rhombohedral Al₅NAs₂Sb₂ (space group R3m) by DFT (LDA) → DOS within ~0.2 eV of EF 0.107 states/eV per atom
hexagonal titanium disulfide (TiS₂) (space group P6₃/mmc) by r2SCAN+D3(BJ) → DOS within ~0.2 eV of EF 0.227 states/eV per atom, G_VRH 23.29 GPa, isotropic Young's modulus in the Voigt–Reuss–Hill (VRH) scheme 59.84 GPa, relative energy vs. the C2/m polymorph -33.64 meV per atom, Poisson's ratio (Voigt–Reuss–Hill average) 0.285
tetragonal KCu₄S₃ (space group P4/mmm), +2% biaxial strain in the (001) plane by DFT-r2SCAN → DOS within ~0.2 eV of EF 0.500 states/eV per atom
trigonal Pt₂NiCoAl₆ (space group P3m1) by DFT-HSE06 → DOS within ~0.2 eV of EF 0.265 states/eV per atom
rhombohedral Fe₆Si (space group R-3m) by OFR2 → DOS within ~0.2 eV of EF 0.800 states/eV per atom, electron spin polarization in an energy window around EF 6.78 %, largest local spin magnetic moment μ_spin 2.300 Bohr magnetons
rhombohedral Ti₂Ni₃Rh₃ (space group R-3m) by DFT-r2SCAN → DOS within ~0.2 eV of EF 0.810 states/eV per atom
Sr2MnTaO6 (space group Fm-3m) by DFT-PBEsol → DOS within ~0.2 eV of EF 0.238 states/eV per atom, electron spin polarization in an energy window around EF -97.16 %, largest local spin magnetic moment μ_spin 1.897 Bohr magnetons
rock-salt cerium nitride by DFT-r2SCAN (remark: doubtful) → DOS within ~0.2 eV of EF 1.178 states/eV per atom
AuSi4As2 (space group C2/m) by optB88-vdW → DOS within ~0.2 eV of EF 0.283 states/eV per atom
monoclinic Fe₄Pt₃Mn (space group C2/m) by DFT-PBEsol → DOS within ~0.2 eV of EF 0.913 states/eV per atom, electron spin polarization in an energy window around EF -15.53 %, largest local spin magnetic moment μ_spin 3.039 Bohr magnetons
CoAg (space group P21/m) by DFT-r2SCAN → DOS within ~0.2 eV of EF 0.548 states/eV per atom, average electron speed at the Fermi level 4.271 10⁵ m/s, electron spin polarization in an energy window around EF -53.75 %, G_VRH 38.47 GPa, isotropic Young's modulus in the Voigt–Reuss–Hill (VRH) scheme 104.9 GPa, largest local spin magnetic moment μ_spin 2.051 Bohr magnetons
tetragonal Pd₆CdSb (space group P4/mmm) by DFT-r2SCAN → DOS within ~0.2 eV of EF 0.627 states/eV per atom
hexagonal scandium monotelluride (ScTe) (space group P6₃/mmc) by DFT (LDA) → DOS within ~0.2 eV of EF 0.531 states/eV per atom
Sc2In2Se3Te3 (space group Pm), at 4 GPa by DFT-r2SCAN → DOS within ~0.2 eV of EF 0.260 states/eV per atom
orthorhombic CuAu₅In₂ (space group Pmm2), -1% biaxial strain in the (010) plane by DFT-PBEsol (remark: doubtful: the k-mesh, or the interpolation on it, may be too coarse) → DOS within ~0.2 eV of EF 0.332 states/eV per atom
cubic NiRhPdGa (space group F-43m), -1% biaxial strain in the (001) plane by TM → DOS within ~0.2 eV of EF 0.973 states/eV per atom, average electron speed at the Fermi level 1.890 10⁵ m/s, electron spin polarization in an energy window around EF -74.98 %, largest local spin magnetic moment μ_spin 0.711 Bohr magnetons
tetragonal TiNb₂CoCu₆ (space group P4mm) by AM05 → DOS within ~0.2 eV of EF 0.786 states/eV per atom
Z phase (NbCrN), -0.8% biaxial strain in the (100) plane by DFT (LDA) → DOS within ~0.2 eV of EF 0.379 states/eV per atom
rhombohedral nickel(III) sulfide (Ni₂S₃) (space group R-3m), at 4.5 GPa by rev-vdW-DF2 → DOS within ~0.2 eV of EF 0.373 states/eV per atom
tetragonal LaTeSe₂O (space group P4/nmm) by r2SCAN+rVV10 → DOS within ~0.2 eV of EF 0.150 states/eV per atom
orthorhombic diniobium carbide (Nb₂C) (space group Pnnm) by vdW-DF-cx → DOS within ~0.2 eV of EF 0.461 states/eV per atom
trigonal HfTaSe₄ (space group P-3m1), +1.5% biaxial strain in the (0001) plane by DFT-r2SCAN → DOS within ~0.2 eV of EF 0.404 states/eV per atom
Mn3CuAl4 (space group Pmmm), +1.2% biaxial strain in the (001) plane by MS-B86bl → DOS within ~0.2 eV of EF 0.587 states/eV per atom, electron spin polarization in an energy window around EF -50.15 %, largest local spin magnetic moment μ_spin 2.526 Bohr magnetons
trigonal Y₂ZrP₃ (space group P-3m1) by WC → DOS within ~0.2 eV of EF 0.289 states/eV per atom
Sc2Pd2Pb (space group P4/mbm), +3% biaxial strain in the (110) plane, other dimensions held by r2SCAN+SOC → DOS within ~0.2 eV of EF 0.539 states/eV per atom
tetragonal La₂FeGaC (space group P4/mmm) by DFT-r2SCAN → DOS within ~0.2 eV of EF 0.792 states/eV per atom, electron spin polarization in an energy window around EF -15.80 %, largest local spin magnetic moment μ_spin 1.958 Bohr magnetons
tetragonal Ta₂Se (space group P4/nmm), -1% biaxial strain in the (001) plane by HSE06+D3(BJ) → DOS within ~0.2 eV of EF 0.366 states/eV per atom, strain-induced change in total energy 4.674 meV per atom, average in-plane stress (tensile positive) -4.505 GPa
cubic TiPdNiGa (space group F-43m) by rSCAN → DOS within ~0.2 eV of EF 0.793 states/eV per atom, average electron speed at the Fermi level 3.033 10⁵ m/s
CdZn5 (space group P-62m) by vdW-DF-cx → DOS within ~0.2 eV of EF 0.314 states/eV per atom
Sr4GaSi3 (space group Pmm2) by MS-B86bl → DOS within ~0.2 eV of EF 0.282 states/eV per atom
monoclinic Cr₈Al (space group C2/m) by DFT-r2SCAN → DOS within ~0.2 eV of EF 0.684 states/eV per atom
tetragonal LiCa₂RuO₆ (space group I4/m), +1.6% uniaxial strain along [110], other dimensions held by DFT-PBEsol → DOS within ~0.2 eV of EF 0.453 states/eV per atom, electron spin polarization in an energy window around EF 43.24 %, largest local spin magnetic moment μ_spin 0.391 Bohr magnetons, strain-induced change in total energy 1.371 meV per atom, σ_uniaxial (tensile > 0) 2.450 GPa